PBEsol predicts that FeMoSi2(0 0 1) surface (P21) (4.7 Å film) has a magnetic moment of 0.63 μB/atom.